Calculations on Ti₂Ni₂GeSi [#160] with PET-OMat-S (machine-learned potential) yield a Voigt–Reuss–Hill shear modulus of 85.80 GPa, a Young's modulus (Voigt–Reuss–Hill average) of 216.1 GPa, a C11 of 265.7 GPa, a C12 of 93.54 GPa, a C13 of 89.58 GPa and a C33 of 269.5 GPa.

Calculations on GaAl₃P₂Sb₂ [#160] with GAM yield a Voigt–Reuss–Hill shear modulus of 36.23 GPa, a Young's modulus (Voigt–Reuss–Hill average) of 89.46 GPa, a C11 of 105.1 GPa, a C12 of 32.39 GPa, a C13 of 26.12 GPa and a C33 of 127.0 GPa.

Calculations on TaNbCo₃Ni [#160] with SevenNet-l3i5 (machine-learned potential) yield a Voigt–Reuss–Hill shear modulus of 77.91 GPa, a Young's modulus (Voigt–Reuss–Hill average) of 210.6 GPa, a C11 of 353.2 GPa, a C12 of 184.2 GPa, a C13 of 173.4 GPa and a C33 of 362.8 GPa.

Calculations on Ti₂Mo₂N₃ [#12] with MACE-MPA-0 (machine-learned potential) yield a Voigt–Reuss–Hill shear modulus of 97.58 GPa, a Young's modulus (Voigt–Reuss–Hill average) of 258.4 GPa, a Poisson's ratio (Voigt–Reuss–Hill average) of 0.324, a longitudinal wave velocity of the polycrystalline aggregate of 7.170 km s⁻¹, a S-wave velocity of the polycrystalline material of 3.657 km s⁻¹ and a Debye temperature ΘD from the average sound velocity of 553.3 K.

Calculations on Al4PAs2Sb [P-4m2] with PET-OMAD-S (machine-learned potential) yield a Voigt–Reuss–Hill shear modulus of 33.91 GPa, a Young's modulus (Voigt–Reuss–Hill average) of 86.70 GPa, a C11 of 113.4 GPa, a C12 of 31.26 GPa, a C13 of 50.19 GPa and a C33 of 96.90 GPa.

Calculations on Fr₆H₂Br₃Cl [#8] with PET-MAD-S 1.6+D3(BJ) (machine-learned potential) yield a Voigt–Reuss–Hill shear modulus of 5.42 GPa, a Young's modulus (Voigt–Reuss–Hill average) of 14.08 GPa, a max. Γ phonon freq. (computed cell) of 479.8 cm-1, an excess enthalpy over a mechanical mixture of P3̄m1 Fr₃HCl₂ and P3̄m1 Fr₃HBr₂ of 0.685 meV/atom, a Poisson's ratio (Voigt–Reuss–Hill average) of 0.298 and a longitudinal wave velocity of the polycrystalline aggregate of 1.861 km s⁻¹.

Calculations on AgZn₂AlS₄ [#121] with SevenNet-l3i5+D3(BJ) (machine-learned potential) yield a Voigt–Reuss–Hill shear modulus of 22.69 GPa, a Young's modulus (Voigt–Reuss–Hill average) of 61.92 GPa, a C11 of 96.47 GPa, a C12 of 68.35 GPa, a C13 of 66.50 GPa and a C33 of 91.56 GPa.

Calculations on Ga₂Al₂PN₃ [#25] with DFT (PBEsol) yield a Voigt–Reuss–Hill shear modulus of 81.78 GPa, a Young's modulus (Voigt–Reuss–Hill average) of 207.6 GPa, a Poisson's ratio (Voigt–Reuss–Hill average) of 0.269, a hardness (Vickers, empirical estimate) of 12.35 GPa, a longitudinal wave velocity of the polycrystalline aggregate of 7.754 km s⁻¹ and a S-wave velocity of the polycrystalline material of 4.356 km s⁻¹.

Calculations on KGaO₂ (potassium metagallate) [#194] with DFT (PBEsol) yield a Voigt–Reuss–Hill shear modulus of 60.56 GPa, a Young's modulus (Voigt–Reuss–Hill average) of 155.3 GPa, a C11 of 214.8 GPa, a C12 of 100.2 GPa and a C13 of 50.39 GPa.

With PET-OMat-S+D3(BJ) (machine-learned potential), we obtain for BaSrOsH₆ [#216] a Voigt–Reuss–Hill shear modulus of 21.72 GPa, a Young's modulus (Voigt–Reuss–Hill average) of 56.41 GPa, a max. Γ phonon freq. (computed cell) of 1871 cm-1, an excess enthalpy over a mechanical mixture of Fm3̄m Ba₂OsH₆ and Fm3̄m Sr₂OsH₆ of 15.05 meV/atom, a Poisson's ratio (Voigt–Reuss–Hill average) of 0.299 and a longitudinal wave velocity of the polycrystalline aggregate of 3.582 km s⁻¹.

Calculations on B₇P₄Sb₃ [#160] with PET-OMAD-S (machine-learned potential) yield a Voigt–Reuss–Hill shear modulus of 95.30 GPa, a Young's modulus (Voigt–Reuss–Hill average) of 230.6 GPa, a C11 of 267.2 GPa, a C12 of 69.82 GPa, a C13 of 53.40 GPa and a C33 of 305.3 GPa.

Calculations on Ta₃W₂Ti [#156] with PET-MAD-S 1.6 (machine-learned potential) yield a Voigt–Reuss–Hill shear modulus of 47.68 GPa, a Young's modulus (Voigt–Reuss–Hill average) of 130.4 GPa, a C11 of 236.9 GPa, a C12 of 134.7 GPa, a C13 of 123.7 GPa and a C33 of 242.8 GPa.